Computed values

amorphous Al2O3 on amorphous InGaZnO4, added S atom (bonded to 3 O at 1.48 to 1.54 Å and 1 In at 2.57 Å; 0.9 Å into the amorphous InGaZnO4 from the interface) at an O vacancy with added S (charge +6; 0.9 Å into the amorphous InGaZnO4 from the interface) in a stack by r²SCAN ΔSCF on HSE06 geometries (remark: atoms' shifts narrowly missed their lab check; one small model of the interface; includes a wider rearrangement of the stack; an unsure alignment; atoms move off their sites) => S 2p3/2 photoelectron binding energy E_b (from the a-InGaZnO4 valence-band top, scale anchored to one experimental line) 167.64 eV
HfO2/SiO2 on Si0.75Ge0.25(001) strained to Si, added S atom (bonded to 2 Si at 2.11 Å with an angle of 101°; 0.6 Å into the amorphous SiO2 from the Si0.75Ge0.25/SiO2 interface at the channel's lower face) at a Si dangling bond (backed by two Ge and one Si) with added S (charge -1; 0.2 Å into the Si0.75Ge0.25 from the Si0.75Ge0.25/SiO2 interface at the channel's lower face) in a stack by r²SCAN ΔSCF on HSE06 geometries (remark: atoms' shifts narrowly missed their lab check; one small model of the interface; the alloy is an ordered stand-in) => S 2p3/2 core-level energy below the Si0.75Ge0.25 valence band maximum, with one-point calibration to experiment 161.79 eV
NH2- and H-passivated Si(100)-2×1 (one of each per dimer, NH2 lining one side of the row and H the other), S atom (in F4S, which has no bond to the surface; bonded to 4 F) of reacted SF6 (split into F4S (with no bond to the surface) and 2 × F (on Si)), θ = 0.85 nm⁻² by HSE06 ΔSCF on r²SCAN+rVV10 geometries (remark: its lab check passed, but had no case like this; other products may be lower; less sure, as electrons probably drifted into a level that the hole pulls down; a charge-transfer final state, so the main line may lie higher) => S 2p3/2 binding energy (referenced to the vacuum level of the adsorbate-free surface, calibrated to one measured line) 174.55 eV
bare Ge(100), with buckled dimers (p(2×2)), S atom (bonded to 2 H, and to Ge of the surface) of intact adsorbed H2S, coverage 0.78 per nm² by r²SCAN ΔSCF on r²SCAN+rVV10 geometries (remark: its lab check passed, but had no case like this; less sure, as electrons probably drifted into a level that the hole pulls down) => S 2p3/2 binding energy (referenced to the vacuum level of the adsorbate-free surface, calibrated to one measured line) 169.24 eV
bare Si0.5Ge0.5(100) in the p(2×2) buckled-dimer reconstruction, S atom (bonded to H and C, and to Si of the surface) of intact adsorbed EtSH, θ = 0.82 nm⁻² by r²SCAN ΔSCF on r²SCAN+rVV10 geometries (remark: its lab check passed, but had no case like this; one random arrangement of the alloy) => S 2p3/2 binding energy (referenced to the vacuum level of the adsorbate-free surface, calibrated to one measured line) 169.11 eV
bare Cu(100) surface, S atom (bonded to 2 H, and to Cu of the surface) of intact adsorbed H2S, θ = 0.99 nm⁻² by RPBE ΔSCF on r²SCAN+rVV10 geometries => S 2p3/2 binding energy (referenced to the Fermi level, calibrated to one measured line) 164.08 eV
bare cubic TaN(100), distorted, S atom (bonded to 2 H, and to Ta of the surface) of intact adsorbed H2S, coverage 0.65 per nm² by PBEsol ΔSCF on r²SCAN+rVV10 geometries (remark: its lab check passed, but had no case like this; the thin slab distorts; the surface is metastable, as it has a lower form; the slab is probably too thin, so it may be 0.4 eV off; at best metastable, as a reacted form is lower) => S 2p3/2 binding energy (referenced to the Fermi level, calibrated to one measured line) 164.41 eV
bare zinc-blende ZnS(110), S atom (bonded to H and C, and to Zn of the surface) of intact adsorbed EtSH, θ = 0.82 nm⁻² by PBEsol ΔSCF on r²SCAN+rVV10 geometries (remark: its lab check passed, but had no case like this) => S 2p3/2 binding energy (referenced to the vacuum level of the adsorbate-free surface, calibrated to one measured line) 169.10 eV, S 2p3/2 binding energy shift relative to the substrate peak 1.93 eV
bare r-TiO2(110) (rutile phase), S atom (in SH; bonded to H, and to Ti of the surface; accepting an H bond from O) of the adsorbed product of the step H2S → SH* + H* (H2S dissociates at a bond to H), θ = 0.87 nm⁻² by PBEsol ΔSCF on r²SCAN+rVV10 geometries (remark: its lab check passed, but had no case like this; the product may have lower forms) => S 2p3/2 binding energy (referenced to the vacuum level of the adsorbate-free surface, calibrated to one measured line) 167.46 eV
clean h-La2O3(0001) surface, S atom (in F4S; bonded to 4 F) of reacted SF6 (split into F4S (on La) and 2 × F (on La)), θ = 0.83 nm⁻² by PBEsol ΔSCF on r²SCAN+rVV10 geometries (remark: its lab check passed, but had no case like this; other products may be lower; a little less sure, as it converged slowly; functionals disagree widely) => S 2p3/2 binding energy (referenced to the vacuum level of the adsorbate-free surface, calibrated to one measured line) 174.16 eV
bare NiSi(010), in the setting Pnma, whose b is the shortest axis, S atom (bonded to 4 F, and to 2 Si of the surface) of intact adsorbed SF4, coverage 0.89 per nm² by PBEsol ΔSCF on r²SCAN+rVV10 geometries (remark: its lab check passed, but had no case like this; the thin slab distorts; the surface is metastable, as it has a lower form; at best metastable, as a reacted form is lower) => S 2p3/2 binding energy (referenced to the Fermi level, calibrated to one measured line) 166.74 eV
hydroxylated wurtzite ZnO(0001) (5.6 bridging OH/nm²), S atom (bonded to 2 H, and to Zn of the surface) of intact adsorbed H2S, θ = 0.92 nm⁻² by HSE06 ΔSCF on r²SCAN+rVV10 geometries (remark: its lab check passed, but had no case like this; the slab has an unscreened polarization field; the slab's own field lowers the top's lines by roughly 0.2 eV against the substrate's; at best metastable, as a reacted form is lower; a bond of the surface opens) => S 2p3/2 binding energy (referenced to the vacuum level of the adsorbate-free surface, calibrated to one measured line) 167.96 eV